{"formula": "largely disordered HfPd gate on a-HfO₂", "xc": "r2SCAN", "remark": "a learned potential made the glass; this method failed its lab check", "effective work function [eV]": 3.715}